DFT results

When an O atom (bonded to 1 H at 0.99 Å, 1 Zn at 1.99 Å and 1 In at 2.02 Å; bonded to the added H; 2.1 Å into the amorphous InGaZnO4 from the interface) at Si on Ga's site with added H (charge +2; 2.6 Å into the amorphous InGaZnO4 from the interface) in a stack of amorphous HfO2 on amorphous InGaZnO4 is calculated with HSE06 (remark: one small model of the interface; includes a wider rearrangement of the stack), the O IAO charge (ground state) is -0.96 e.
When an O atom (bonded to 1 In and 2 Ga; 1.97 Å from the defect) at an O vacancy (charge +2; the missing O was bonded to 3 Ga; nearest metals Ga at 2.1 Å, Ga at 2.3 Å, Ga at 2.7 Å, Ga at 2.7 Å and Ga at 3.8 Å) in amorphous oxide of In and Ga in the atomic ratio 1:5 is calculated with r2SCAN (remark: not checked against measurements; a learned potential made the glass; without the cell's charged background, about 0.2 eV higher per unit of positive charge; with the core hole its sign may differ), the O 1s binding energy shift in the initial-state approximation, relative to the O mean in the pristine film is 0.41 eV and the initial-state O 1s core-level binding energy shift relative to the same atom in the defect-free structure is 0.79 eV.